[r2SCAN (on a learned potential's structures, which DFT didn't relax again where its forces were small, with any size correction from that potential's own relaxations)] MgNi2F6 [P42/mnm], ion: F, by: vacancy, directions: 3: 3D F vacancy migration barrier = 0.893 eV